First-principles data

Compound & Symmetry & Theory & Calculated band gap Eg [eV] \\
\hline
La2YO2 & I4/mmm & DFT (LDA) & 0.00 \\